Relaxed structures from a DFT study of N on O's site near the interface of amorphous HfO2 on amorphous InGaZn4O7

They can include metastable forms and reference structures, such as a clean host or a free molecule. Learned potentials proposed many of the starting structures, and made any amorphous part.

A periodic cell (Ga11Hf40In11NO156Zn44, charge +5), relaxed in r2SCAN:
263
Lattice="11 0 0 0 11 0 0 0 26.5684" pbc="T T T"
O 4.916 8.56 0.171
O 2.989 6.58 0.67
O 0.123 7.294 0.655
In 1.444 2.473 0.907
Zn 1.946 8.237 0.927
Zn 10.848 10.893 0.922
O 9.427 9.531 0.988
O 1.753 10.072 1.126
Zn 7.474 6.746 1.152
O 6.074 5.469 1.29
N 5.537 8.398 1.283
O 5.356 10.95 1.342
O 1.372 4.48 1.433
Zn 5.654 1.903 1.474
In 7.614 10.531 1.669
Zn 4.22 5.531 1.889
Zn 3.397 10.884 1.947
O 10.682 1.604 2.007
O 4.803 7.994 2.191
Zn 10.029 8 2.264
O 7.515 1.457 2.492
O 2.586 1.649 2.483
O 5.02 3.454 2.486
O 8.697 4.087 2.744
Ga 9.123 2.327 2.847
Zn 6.727 4.326 2.802
O 8.334 7.201 2.75
Zn 1.285 5.178 3.18
O 3.272 5.518 3.576
O 6.995 9.845 3.633
Zn 0.853 1.74 3.658
O 10.965 6.475 3.685
In 3.538 3.114 3.813
Zn 5.43 8.75 3.942
O 4.072 10.306 3.857
O 10.233 9.154 3.97
In 8.855 5.707 4.184
Zn 5.813 0.374 4.281
O 1.555 3.476 4.334
O 9.877 1.822 4.534
O 2.149 8.269 4.493
O 6.872 4.955 4.66
Ga 0.35 7.899 4.799
Zn 8.29 8.857 4.784
Zn 10.171 10.921 4.81
O 1.296 0.275 5.048
O 4.969 2.045 4.991
Ga 3.254 6.767 4.956
Ga 2.717 9.974 5.074
O 4.915 7.517 5.288
Zn 6.28 3.404 5.567
O 8.155 7.191 5.711
Zn 0.873 4.593 5.853
O 9.913 4.906 5.864
O 8.883 10.297 6.132
Zn 9.473 3.004 6.15
O 2.282 5.889 6.277
Zn 6.374 6.258 6.307
O 5.987 10.77 6.268
Ga 1.18 1.345 6.621
O 0.03 7.835 6.592
O 7.685 2.343 6.696
Zn 4.662 1.203 6.763
Zn 5.189 8.979 6.825
O 3.316 9.616 6.782
Ga 7.643 0.432 6.917
O 0.408 2.975 6.913
O 5.295 4.541 6.931
In 9.389 6.523 7.336
O 2.833 1.161 7.385
Zn 10.294 9.509 7.509
O 0.014 0.343 7.637
Zn 3.624 5.176 7.615
O 5.888 7.609 7.935
O 7.739 5.341 8.027
Zn 1.473 7.267 7.985
Ga 2.636 10.402 8.42
O 5.237 1.931 8.489
In 6.535 3.605 8.469
O 10.946 5.753 8.649
O 7.621 0.16 8.713
Zn 0.637 3.89 8.713
O 1.286 9.13 8.746
O 3.193 6.767 8.791
O 9.32 8.317 8.75
O 2.584 4.053 8.955
Zn 3.313 2.273 9.197
Ga 0.21 0.949 9.385
Zn 4.474 8.147 9.43
In 6.821 6.439 9.543
O 4.189 10.126 9.508
Zn 5.768 0.406 9.595
O 2.014 0.702 9.786
O 10.661 2.619 9.79
O 5.362 4.921 10.023
In 7.97 9.444 9.96
O 10.039 10.913 10.328
O 7.379 3.157 10.431
Ga 10.398 6.011 10.416
Zn 8.273 1.427 10.48
In 3.292 5.467 10.482
In 0.108 9.068 10.517
O 6.315 8.19 10.564
O 8.546 6.172 10.822
O 4.069 2.103 11.032
O 0.696 7.15 11.018
O 6.983 0.05 11.126
Zn 5.589 3.361 11.384
In 3.394 0.004 11.506
O 3.893 7.311 11.451
Zn 8.522 4.32 11.585
O 10.543 4.616 11.642
O 9.166 8.909 11.624
Zn 10.841 2.686 11.756
O 1.643 9.841 11.94
Zn 2.234 7.988 12.15
O 2.424 4.705 12.205
O 9.154 1.683 12.303
Ga 5.385 8.076 12.263
Zn 9.509 10.752 12.314
Zn 2.797 2.689 12.43
Zn 8.435 7.376 12.537
O 4.825 9.788 12.528
O 1.067 1.868 12.969
Zn 6.431 10.883 12.983
Zn 0.601 5.528 13.079
O 5.18 4.036 13.179
O 6.594 7.096 13.245
O 3.803 0.94 13.45
O 8.254 4.189 13.509
O 1.529 7.188 13.726
Zn 1.133 10.935 13.733
O 6.619 1.689 13.811
Zn 3.534 4.993 13.818
O 9.701 6.702 13.84
Ga 8.343 2.369 13.878
Zn 6.541 5.155 13.875
O 10.3 10.056 13.912
Zn 10.852 8.199 14.296
O 7.212 9.635 14.273
O 2.982 3.157 14.443
O 10.967 4.328 14.62
Zn 4.138 10.268 14.593
Hf 4.864 2.232 14.71
O 4.554 8.253 14.761
O 2.238 9.775 14.9
Hf 1.124 2.719 15.002
O 9.411 1.624 15.181
Hf 9.322 5.325 15.319
Hf 2.635 7.755 15.42
Hf 8.802 10.367 15.374
O 3.113 5.782 15.501
O 7.289 5.966 15.505
Hf 6.536 7.916 15.457
O 1.025 0.894 15.642
O 4.817 0.695 16.028
O 5.123 3.797 16.051
O 0.684 7.981 16.133
O 8.532 8.379 16.067
O 8.223 3.83 16.204
O 7.597 0.523 16.524
O 10.284 10.051 16.648
O 1.84 3.335 16.82
Hf 1.361 10.304 16.88
O 5.439 6.585 17.001
O 5.958 9.123 17.008
O 9.839 6.06 17.125
Hf 8.79 2.129 17.193
Hf 3.408 4.629 17.155
O 2.933 8.797 17.209
Hf 6.611 4.767 17.316
Hf 10.124 8.076 17.426
Hf 5.909 0.086 17.654
O 2 0.701 18.132
O 10.29 3.549 18.058
Hf 4.531 7.966 18.143
O 10.194 1.076 18.299
O 7.286 2.904 18.303
O 3.006 6.251 18.328
Hf 0.952 2.31 18.506
O 4.939 4.299 18.512
O 7.714 5.885 18.748
O 0.355 9.419 18.655
O 8.774 8.685 18.896
O 7.537 0.298 18.996
O 4.78 9.9 18.966
O 5.127 1.517 19.21
O 2.368 3.813 19.208
Hf 9.61 5.126 19.151
O 0.325 6.874 19.345
Hf 9.406 10.629 19.54
O 5.618 7.396 19.813
Hf 1.903 5.719 20.019
Hf 4.223 3.232 20.067
Hf 7.239 2.018 20.247
Hf 7.675 7.596 20.157
O 8.663 3.67 20.373
Hf 1.08 8.782 20.368
O 0.669 2.021 20.534
Hf 4.383 10.985 20.552
O 10.98 4.692 20.731
O 2.76 7.585 20.661
O 2.434 10.296 20.669
O 9.001 1.147 20.831
O 9.022 6.402 20.914
O 5.922 3.414 21.126
O 10.92 10.373 21.062
O 3.368 1.682 21.215
O 3.606 5.041 21.174
O 8.444 9.528 21.296
O 6.211 0.53 21.397
Hf 10.027 2.758 21.535
Hf 4.71 7.4 21.633
Hf 1.605 0.754 21.847
O 4.79 9.431 21.864
O 6.793 7.936 22.078
O 10.965 8.008 22.112
Hf 10.263 5.894 22.39
O 1.398 5.987 22.376
Hf 6.769 9.987 22.506
O 7.919 2.576 22.698
O 5.756 5.925 22.689
Hf 6.547 4.101 22.942
Hf 9.978 9.919 22.863
O 10.843 1.173 22.971
O 1.796 3.275 22.992
Hf 2.968 4.748 23.072
O 1.498 9.775 23.139
O 10.332 3.959 23.189
O 3.558 7.261 23.375
O 8.315 5.553 23.473
Hf 1.533 7.759 23.496
O 8.309 10.902 23.527
O 4.628 3.593 23.664
O 8.88 8.312 23.846
O 2.337 1.021 23.853
Hf 7.133 7.133 24.039
O 5.696 0.86 24.245
O 6.092 9.023 24.399
Hf 7.822 1.563 24.547
Hf 0.5 2.535 24.477
O 0.049 6.828 24.636
Hf 3.936 2.059 24.825
Zn 9.099 4.202 24.847
O 7.163 3.602 24.949
O 2.525 5.647 24.921
O 10.76 9.764 24.933
O 9.54 2.164 25.136
Hf 1.799 10.518 25.121
O 5.646 6.184 25.264
Hf 3.911 7.065 25.412
O 2.352 8.498 25.353
O 2.304 3.012 25.643
O 10.878 4.211 25.736
Hf 9.812 8.182 25.69
Hf 5.595 10.504 25.715
O 3.66 0.126 25.821
O 8.077 7.2 26.003
O 0.732 0.999 26.07
O 7.385 0.245 26.228
Zn 5.913 4.391 26.2
O 5.016 2.662 26.397
Hf 1.058 5.617 26.352

A periodic cell (Ga11Hf40In11NO156Zn44, charge +4, net moment 1 μB), relaxed in r2SCAN:
263
Lattice="11 0 0 0 11 0 0 0 26.5684" pbc="T T T"
O 4.833 8.593 0.127
O 2.943 6.609 0.643
O 0.114 7.299 0.632
In 1.487 2.477 0.888
Zn 1.954 8.271 0.91
Zn 10.848 10.9 0.929
O 9.435 9.522 0.977
Zn 7.316 6.862 1.141
O 1.739 10.095 1.132
N 5.646 8.258 1.172
O 6.058 5.408 1.321
O 5.375 10.942 1.345
O 1.346 4.481 1.413
Zn 5.745 1.86 1.457
In 7.604 10.478 1.666
Zn 4.284 5.892 1.941
Zn 3.427 10.875 1.924
O 10.751 1.606 2.008
O 4.872 7.899 2.194
Zn 10.015 7.98 2.243
O 7.635 1.424 2.399
O 2.627 1.664 2.459
O 5.238 3.253 2.64
O 8.318 7.202 2.729
Ga 9.182 2.321 2.82
O 8.761 4.083 2.764
Zn 6.798 4.325 2.794
Zn 1.313 5.18 3.156
O 3.308 5.527 3.566
Zn 0.913 1.739 3.653
O 10.987 6.481 3.669
O 6.982 9.874 3.656
In 3.593 3.14 3.756
Zn 5.395 8.753 3.835
O 4.057 10.33 3.862
O 10.229 9.155 3.96
In 8.876 5.724 4.165
Zn 5.767 0.37 4.321
O 1.606 3.486 4.316
O 9.912 1.825 4.529
O 2.156 8.269 4.498
O 6.907 4.961 4.678
Ga 0.353 7.907 4.785
Zn 8.273 8.863 4.768
Zn 10.166 10.925 4.784
Ga 3.271 6.775 4.958
O 1.302 0.273 5.054
O 4.935 2.034 5.059
Ga 2.722 9.975 5.08
O 4.928 7.54 5.27
Zn 6.255 3.404 5.529
O 8.176 7.202 5.711
Zn 0.898 4.584 5.828
O 9.939 4.915 5.852
Zn 9.477 3.015 6.118
O 8.891 10.305 6.131
O 2.299 5.891 6.276
Zn 6.386 6.264 6.267
O 5.991 10.768 6.304
Ga 1.18 1.339 6.623
O 0.042 7.842 6.585
O 7.693 2.349 6.699
Zn 4.656 1.198 6.8
Zn 5.203 8.968 6.789
O 3.32 9.61 6.789
Ga 7.652 0.438 6.92
O 0.421 2.976 6.901
O 5.315 4.552 6.933
In 9.406 6.518 7.323
O 2.822 1.15 7.416
Zn 10.287 9.512 7.492
Zn 3.641 5.174 7.613
O 0.023 0.338 7.652
O 5.898 7.604 7.924
O 7.774 5.331 8.04
Zn 1.49 7.273 7.965
In 6.564 3.594 8.443
Ga 2.641 10.399 8.427
O 5.243 1.937 8.516
O 10.956 5.754 8.649
O 7.636 0.17 8.722
Zn 0.645 3.89 8.696
O 3.202 6.768 8.789
O 9.337 8.323 8.757
O 1.3 9.122 8.757
O 2.592 4.055 8.955
Zn 3.313 2.273 9.211
Ga 0.221 0.946 9.396
Zn 4.487 8.149 9.404
In 6.824 6.432 9.527
O 4.195 10.125 9.517
Zn 5.773 0.402 9.601
O 2.019 0.695 9.812
O 10.679 2.621 9.789
O 5.367 4.923 10.023
In 7.973 9.441 9.958
O 10.046 10.916 10.34
O 7.383 3.155 10.427
Ga 10.397 6.006 10.411
Zn 8.272 1.422 10.479
In 3.299 5.469 10.48
In 0.102 9.061 10.509
O 6.316 8.184 10.553
O 8.545 6.173 10.822
O 4.067 2.105 11.046
O 0.685 7.146 11.032
O 6.985 0.044 11.133
Zn 5.59 3.367 11.374
In 3.391 -0.001 11.514
O 3.89 7.306 11.458
Zn 8.517 4.319 11.583
O 10.537 4.614 11.644
O 9.162 8.909 11.626
Zn 10.838 2.685 11.755
O 1.637 9.835 11.948
O 2.421 4.708 12.204
Zn 2.231 7.985 12.151
Ga 5.388 8.073 12.25
O 9.15 1.683 12.306
Zn 9.509 10.75 12.318
Zn 2.79 2.691 12.43
Zn 8.434 7.372 12.535
O 4.827 9.783 12.528
O 1.063 1.866 12.97
Zn 6.429 10.881 12.99
Zn 0.596 5.531 13.076
O 5.177 4.037 13.178
O 6.592 7.1 13.244
O 3.802 0.93 13.46
O 8.247 4.188 13.507
O 1.529 7.186 13.73
Zn 1.13 10.931 13.735
O 6.616 1.688 13.818
Zn 3.53 4.992 13.82
O 9.698 6.701 13.841
Ga 8.34 2.368 13.882
Zn 6.534 5.159 13.876
O 10.295 10.053 13.919
Zn 10.851 8.196 14.303
O 7.21 9.637 14.284
O 2.977 3.154 14.438
O 10.961 4.326 14.618
Zn 4.137 10.266 14.602
Hf 4.86 2.233 14.715
O 4.553 8.257 14.774
O 2.234 9.771 14.904
Hf 1.119 2.718 15.005
O 9.408 1.625 15.187
Hf 9.314 5.322 15.318
Hf 2.634 7.753 15.426
Hf 8.803 10.363 15.386
O 3.11 5.779 15.504
O 7.282 5.967 15.505
Hf 6.535 7.92 15.466
O 1.023 0.892 15.64
O 4.816 0.699 16.035
O 5.114 3.797 16.055
O 0.684 7.971 16.135
O 8.532 8.376 16.072
O 8.213 3.828 16.202
O 7.597 0.519 16.534
O 10.289 10.042 16.652
O 1.835 3.336 16.818
Hf 1.361 10.303 16.886
O 5.433 6.587 17.005
O 5.959 9.124 17.019
O 9.832 6.055 17.118
Hf 8.782 2.133 17.203
Hf 3.399 4.636 17.169
O 2.931 8.8 17.211
Hf 6.608 4.769 17.325
Hf 10.133 8.064 17.441
Hf 5.904 0.09 17.666
O 1.995 0.705 18.132
O 10.282 3.549 18.06
Hf 4.527 7.966 18.152
O 10.187 1.073 18.299
O 7.279 2.907 18.31
O 3 6.257 18.338
Hf 0.942 2.312 18.509
O 4.933 4.303 18.517
O 7.712 5.885 18.745
O 0.368 9.41 18.657
O 8.775 8.687 18.895
O 7.525 0.303 19.007
O 4.766 9.908 18.968
O 5.122 1.523 19.215
O 2.359 3.822 19.205
Hf 9.606 5.133 19.158
O 0.299 6.857 19.32
Hf 9.393 10.631 19.549
O 5.616 7.4 19.815
Hf 1.88 5.718 20.036
Hf 4.215 3.241 20.078
Hf 7.673 7.611 20.173
Hf 7.23 2.023 20.268
O 8.659 3.672 20.375
Hf 1.08 8.799 20.382
O 0.657 2.025 20.528
Hf 4.378 10.992 20.559
O 10.972 4.697 20.738
O 2.744 7.584 20.667
O 2.426 10.308 20.68
O 8.995 1.152 20.834
O 9.01 6.403 20.924
O 5.913 3.428 21.128
O 10.905 10.379 21.061
O 3.36 1.693 21.208
O 3.583 5.033 21.193
O 8.424 9.521 21.282
O 6.199 0.535 21.411
Hf 10.022 2.766 21.54
Hf 4.704 7.39 21.643
Hf 1.598 0.773 21.86
O 4.788 9.429 21.852
O 6.783 7.927 22.081
O 10.964 8.004 22.097
Hf 10.241 5.906 22.418
O 1.389 5.98 22.373
Hf 6.756 9.978 22.517
O 7.888 2.571 22.696
O 5.736 5.922 22.701
Hf 9.979 9.914 22.874
O 10.832 1.178 22.975
O 1.743 3.245 22.951
Hf 6.525 4.097 22.963
Hf 2.924 4.709 23.09
O 1.457 9.779 23.13
O 10.302 3.966 23.191
O 3.565 7.32 23.38
O 8.292 5.541 23.481
Hf 1.534 7.754 23.495
O 8.306 10.904 23.511
O 4.6 3.573 23.655
O 2.36 1.006 23.84
O 8.878 8.304 23.827
Hf 7.124 7.132 24.058
O 5.674 0.836 24.266
O 6.098 9.015 24.388
Hf 0.468 2.546 24.487
Hf 7.788 1.538 24.557
O 0.025 6.825 24.608
Hf 3.952 2.034 24.844
Zn 9.065 4.193 24.864
O 2.502 5.685 24.889
O 10.733 9.777 24.93
O 7.127 3.582 24.961
O 9.508 2.163 25.138
Hf 1.782 10.527 25.113
O 5.638 6.17 25.279
O 2.314 8.514 25.34
Hf 3.929 7.109 25.414
O 2.292 3.034 25.598
O 10.86 4.221 25.72
Hf 9.8 8.18 25.691
O 3.635 0.134 25.845
Hf 5.563 10.456 25.766
O 8.079 7.191 25.994
O 0.722 1.015 26.055
O 7.373 0.202 26.209
Zn 5.882 4.376 26.236
Hf 1.053 5.628 26.34
O 4.98 2.655 26.433

A periodic cell (Ga11Hf40In11NO156Zn44, charge +5), relaxed in HSE06:
263
Lattice="11 0 0 0 11 0 0 0 26.5684" pbc="T T T"
O 4.923 8.572 0.159
O 2.989 6.58 0.656
O 0.122 7.302 0.663
In 1.447 2.477 0.897
Zn 1.932 8.243 0.897
Zn 10.839 10.907 0.902
O 9.411 9.542 0.996
Zn 7.533 6.659 1.136
O 1.758 10.082 1.091
O 6.084 5.443 1.282
N 5.532 8.441 1.257
O 5.354 10.963 1.327
Zn 5.666 1.916 1.448
O 1.355 4.477 1.415
In 7.599 10.544 1.664
Zn 4.227 5.518 1.879
Zn 3.393 10.898 1.936
O 10.695 1.613 1.998
O 4.836 7.989 2.152
Zn 10.015 8.012 2.276
O 7.539 1.463 2.455
O 2.583 1.657 2.469
O 5.018 3.442 2.493
O 8.352 7.158 2.739
Ga 9.134 2.328 2.83
O 8.7 4.083 2.754
Zn 6.725 4.321 2.814
Zn 1.3 5.175 3.162
O 3.276 5.526 3.563
O 6.989 9.841 3.627
Zn 0.855 1.747 3.656
O 10.975 6.452 3.714
In 3.542 3.095 3.803
Zn 5.423 8.739 3.921
O 4.055 10.293 3.858
O 10.235 9.139 3.989
In 8.859 5.694 4.19
Zn 5.78 0.347 4.31
O 1.577 3.474 4.327
O 9.882 1.814 4.516
O 2.139 8.261 4.512
O 6.881 4.936 4.67
Ga 0.345 7.878 4.815
Zn 8.292 8.861 4.799
Zn 10.176 10.916 4.823
Ga 3.248 6.758 4.95
O 4.955 2.043 4.999
O 1.3 0.278 5.053
Ga 2.707 9.963 5.081
O 4.905 7.516 5.277
Zn 6.28 3.393 5.59
O 8.157 7.179 5.708
Zn 0.871 4.58 5.842
O 9.907 4.896 5.869
Zn 9.476 2.99 6.141
O 8.88 10.303 6.137
O 2.293 5.868 6.264
Zn 6.373 6.247 6.303
O 5.981 10.763 6.282
Ga 1.186 1.334 6.631
O 0.023 7.82 6.605
O 7.687 2.325 6.699
Zn 4.66 1.209 6.778
Zn 5.17 8.963 6.822
O 3.303 9.617 6.788
Ga 7.636 0.426 6.927
O 0.414 2.962 6.91
O 5.298 4.532 6.95
In 9.38 6.509 7.333
O 2.831 1.148 7.4
Zn 10.28 9.492 7.526
O 0.029 0.325 7.644
Zn 3.612 5.169 7.619
O 5.858 7.59 7.941
O 7.736 5.335 8.041
Zn 1.45 7.259 8.018
Ga 2.631 10.394 8.433
O 5.249 1.928 8.503
In 6.52 3.613 8.488
O 7.62 0.137 8.718
Zn 0.639 3.885 8.716
O 10.931 5.746 8.659
O 9.275 8.293 8.728
O 3.171 6.75 8.808
O 1.279 9.127 8.771
O 2.59 4.041 8.97
Zn 3.317 2.259 9.211
Ga 0.218 0.935 9.387
Zn 4.463 8.132 9.433
In 6.823 6.442 9.535
O 4.184 10.116 9.514
Zn 5.773 0.379 9.591
O 2.016 0.686 9.797
O 10.682 2.603 9.794
O 5.369 4.926 10.031
In 7.988 9.434 9.963
O 10.054 10.898 10.33
O 7.372 3.156 10.433
Ga 10.386 6.023 10.419
Zn 8.258 1.426 10.489
In 3.305 5.455 10.483
O 6.334 8.183 10.555
In 0.137 9.086 10.554
O 8.538 6.169 10.823
O 4.067 2.085 11.048
O 0.678 7.161 11.025
O 6.999 0.033 11.129
Zn 5.584 3.354 11.395
O 3.905 7.304 11.443
In 3.399 10.997 11.522
Zn 8.526 4.321 11.583
O 10.542 4.62 11.633
O 9.179 8.901 11.615
Zn 10.838 2.686 11.759
O 1.663 9.835 11.956
O 2.437 4.711 12.202
Zn 2.246 7.971 12.155
Ga 5.398 8.079 12.239
O 9.15 1.685 12.302
Zn 9.491 10.746 12.31
Zn 2.799 2.694 12.44
Zn 8.439 7.374 12.538
O 4.824 9.778 12.519
O 1.07 1.877 12.977
Zn 6.413 10.887 12.983
Zn 0.581 5.536 13.086
O 5.184 4.039 13.188
O 6.588 7.112 13.25
O 3.82 0.929 13.461
O 8.252 4.189 13.509
O 1.532 7.194 13.734
O 6.616 1.693 13.809
Zn 3.532 4.989 13.826
O 9.703 6.701 13.848
Zn 1.121 10.94 13.754
Ga 8.335 2.372 13.871
Zn 6.549 5.163 13.876
O 10.287 10.061 13.91
Zn 10.851 8.204 14.306
O 7.211 9.648 14.281
O 2.987 3.15 14.448
O 10.961 4.328 14.629
Zn 4.126 10.273 14.626
Hf 4.867 2.235 14.715
O 4.543 8.265 14.789
O 2.226 9.781 14.926
Hf 1.125 2.725 15.005
O 9.384 1.624 15.181
Hf 9.318 5.33 15.333
Hf 2.625 7.759 15.436
Hf 8.796 10.377 15.381
O 3.107 5.787 15.508
O 7.291 5.977 15.508
Hf 6.531 7.927 15.459
O 1.01 0.907 15.649
O 4.825 0.708 16.038
O 5.119 3.806 16.053
O 0.678 7.985 16.142
O 8.531 8.388 16.064
O 8.216 3.843 16.213
O 7.598 0.523 16.541
O 10.283 10.054 16.642
O 1.836 3.34 16.818
Hf 1.352 10.312 16.89
O 5.445 6.593 17.003
O 5.958 9.129 17.013
O 9.838 6.071 17.139
Hf 8.787 2.137 17.193
Hf 3.403 4.63 17.158
O 2.925 8.798 17.223
Hf 6.601 4.772 17.317
Hf 10.113 8.091 17.425
Hf 5.912 0.091 17.664
O 10.286 3.548 18.043
O 1.991 0.711 18.132
Hf 4.537 7.976 18.141
O 10.183 1.084 18.303
O 7.282 2.902 18.301
O 3.013 6.254 18.326
Hf 0.946 2.317 18.504
O 4.933 4.294 18.509
O 0.337 9.435 18.658
O 7.705 5.886 18.751
O 8.767 8.692 18.895
O 7.532 0.296 19.006
O 4.78 9.906 18.968
Hf 9.587 5.11 19.149
O 5.129 1.516 19.217
O 2.372 3.817 19.193
O 0.363 6.912 19.376
Hf 9.406 10.632 19.546
O 5.621 7.41 19.814
Hf 1.916 5.73 20.012
Hf 4.219 3.232 20.065
Hf 7.234 2.014 20.246
Hf 7.676 7.599 20.152
O 8.664 3.663 20.362
Hf 1.079 8.778 20.363
O 0.668 2.025 20.531
Hf 4.385 10.987 20.556
O 10.979 4.698 20.708
O 2.768 7.588 20.67
O 2.439 10.291 20.683
O 8.997 1.147 20.83
O 9.032 6.403 20.886
O 5.92 3.415 21.118
O 10.923 10.37 21.064
O 3.364 1.679 21.205
O 3.6 5.031 21.168
O 8.454 9.527 21.297
O 6.208 0.531 21.4
Hf 10.024 2.749 21.53
Hf 4.717 7.415 21.635
Hf 1.602 0.753 21.842
O 4.804 9.436 21.869
O 6.803 7.939 22.073
O 10.967 8.008 22.116
Hf 10.272 5.891 22.358
O 1.396 5.99 22.372
Hf 6.784 9.989 22.5
O 7.917 2.584 22.686
O 5.759 5.935 22.689
Hf 6.546 4.109 22.926
Hf 9.988 9.919 22.869
O 10.847 1.185 22.961
O 1.807 3.283 23.004
Hf 2.97 4.759 23.067
O 1.474 9.779 23.147
O 10.336 3.966 23.164
O 8.323 5.567 23.445
O 3.557 7.255 23.369
Hf 1.533 7.76 23.493
O 8.317 10.91 23.52
O 4.627 3.607 23.656
O 2.334 1.02 23.844
O 8.884 8.33 23.858
Hf 7.144 7.138 24.037
O 5.704 0.88 24.242
O 6.112 9.037 24.392
Hf 7.824 1.573 24.532
Hf 0.503 2.545 24.472
O 0.065 6.851 24.65
Hf 3.931 2.067 24.81
Zn 9.103 4.211 24.817
O 7.167 3.613 24.923
O 2.522 5.654 24.913
O 10.763 9.773 24.95
O 9.539 2.182 25.121
Hf 1.8 10.528 25.121
O 5.651 6.207 25.261
O 2.369 8.507 25.339
Hf 3.907 7.064 25.406
O 2.305 3.011 25.642
O 10.883 4.227 25.709
Hf 9.817 8.19 25.695
Hf 5.602 10.522 25.701
O 3.668 0.137 25.795
O 8.106 7.163 25.991
O 0.732 1.016 26.058
O 7.384 0.258 26.221
Zn 5.913 4.395 26.173
Hf 1.056 5.623 26.343
O 5.011 2.674 26.378
